DFT results

ωB97X-D3(BJ) gives gaseous GaH3(thf)⁻ (doublet, in loosely held pieces, anion of: trihydrido(tetrahydrofuran)gallium) (remark: the ion is at best metastable) an energy of zero-point vibrations of 3.698 eV.

PBEsol on rescaled r2SCAN geometries gives N trapped at a vacancy of Rh in RhSi (Pnma) (N next to 3 Si and 1 Rh) (remark: not checked against measurements) a binding energy Eb between the vacancy and the N interstitial (zero-point vibrations omitted, positive if binding is favourable) of 2.08 eV and a trapping energy of interstitial nitrogen at the vacancy (positive if trapping is favourable, including r2SCAN zero-point energy) of 2.09 eV.

PBEsol predicts that layered hexagonal phase of GaN with a neodymium cation fraction of 16.7%, constrained to stay flat (0 GPa, Ga40Nd8N48 quasirandom supercell, single configuration) (remark: not checked against measurements) has a ΔE relative to wurtzite of 364.9 meV per formula unit.

HSE06 at r2SCAN's lattice gives a complex of a fluorine atom occupying a carbon lattice site and carbon on the silicon site (FC–CSi) in 4H-SiC (4H polytype, charge -1, Cs symmetry, local vibrational mode: the only one, mostly of atoms other than the defect's C and F, in a phonon gap) (remark: its lab check passed, but had no case like this) a harmonic wavenumber of 733 1/cm.